| compound | symmetry | functional | result |
|---|---|---|---|
| ordered SrIn₀.₅Ga₁.₅ | Fmmm | r2SCAN | electric field gradient Vzz at In 4.99 ×10²¹ V/m²; quadrupole asymmetry parameter for indium 0.01; absolute value of the nuclear quadrupole coupling constant of indium 93.2 MHz; highest In NQR frequency 15.5 MHz |
| PbNiMo₂O₈ | P3̄m1 | r2SCAN+U | electric field gradient Vzz at Pb -26.0 ×10²¹ V/m²; quadrupole asymmetry parameter for lead 0.00; electric field gradient Vzz at Ni 0.062 ×10²¹ V/m²; quadrupole asymmetry parameter for nickel 0.00; absolute value of the nuclear quadrupole coupling constant of nickel 0.243 MHz; highest Ni NQR frequency 0.121 MHz |
| C₁₄H₁₅NO₂ | Aea2 | r2SCAN+rVV10 | electric field gradient Vzz at O 17.5 ×10²¹ V/m²; quadrupole asymmetry parameter for oxygen 0.77; absolute value of the nuclear quadrupole coupling constant of oxygen 10.8 MHz; highest O NQR frequency 2.97 MHz; electric field gradient Vzz at N -11.1 ×10²¹ V/m²; quadrupole asymmetry parameter for nitrogen 0.08 |
| Rh₂NiGe | Fmmm | r2SCAN | electric field gradient Vzz at Ni -2.02 ×10²¹ V/m²; quadrupole asymmetry parameter for nickel 0.63; absolute value of the nuclear quadrupole coupling constant of nickel 7.92 MHz; highest Ni NQR frequency 4.22 MHz; electric field gradient Vzz at Ge 1.22 ×10²¹ V/m²; quadrupole asymmetry parameter for germanium 0.41 |
| Rb₂KVF₆ | C2/m | r2SCAN+U | electric field gradient Vzz at Rb -1.24 ×10²¹ V/m²; quadrupole asymmetry parameter for rubidium 0.84; absolute value of the nuclear quadrupole coupling constant of rubidium 4.01 MHz; highest Rb NQR frequency 2.23 MHz; electric field gradient Vzz at K -0.66 ×10²¹ V/m²; quadrupole asymmetry parameter for potassium 0.79 |
| Rb(NH₃)₂I | C2/c | r2SCAN+rVV10 | electric field gradient Vzz at Rb -2.25 ×10²¹ V/m²; quadrupole asymmetry parameter for rubidium 0.58; absolute value of the nuclear quadrupole coupling constant of rubidium 7.28 MHz; highest Rb NQR frequency 3.84 MHz; electric field gradient Vzz at N -7.74 ×10²¹ V/m²; quadrupole asymmetry parameter for nitrogen 0.03 |
| Y₂MgPd₂ | P4/mbm | r2SCAN | electric field gradient Vzz at Pd 7.67 ×10²¹ V/m²; quadrupole asymmetry parameter for palladium 0.45; absolute value of the nuclear quadrupole coupling constant of palladium 122 MHz; highest Pd NQR frequency 35.4 MHz |
| LiMgScBr₆ | P3̄1c | r2SCAN+rVV10 | electric field gradient Vzz at Li -0.017 ×10²¹ V/m²; quadrupole asymmetry parameter for lithium 0.00; absolute value of the nuclear quadrupole coupling constant of lithium 0.017 MHz; highest Li NQR frequency 0.008 MHz; electric field gradient Vzz at Mg 0.008 ×10²¹ V/m²; quadrupole asymmetry parameter for magnesium 0.00 |